Task: estimate the r²SCAN result for ErPdAl in Pnma, #62.
Answer: plasma energy ħω_p along a 3.9 eV, ħω_p,b 4.2 eV and plasma energy along the c axis 3.0 eV

Q: What does r²SCAN give for LaPtSn in P-62m, #189?
A: The plasma energy ħω_p along a is 1.6 eV and the plasma energy along the c axis is 2.8 eV.

Task: estimate the PBEsol + SOC result for Sc<sub>4</sub>Bi<sub>3</sub>Se in Cmmm, #65.
Answer: ħω_p 3.3 eV, root-mean-square Fermi velocity 0.50 ×10⁶ m/s, electron–phonon coupling-weighted log-average phonon energy ħω_log 15 meV, coupling-weighted RMS phonon energy 18 meV, Eliashberg function moment 2∫ω α²F(ω) dω 93 meV² and median phonon energy weighted by α²F(ω)/ω 17 meV

Task: estimate the r²SCAN result for La8AsSe3S4 in R-3m.
Answer: plasma energy ħω_p along a 3.5 eV and plasma energy along the c axis 2.9 eV